TaNbGe4 in C2/m, (010) surface, 10.1 Å film by HSE -> DOS near EF (about ±0.2 eV) 0.368 states/eV per atom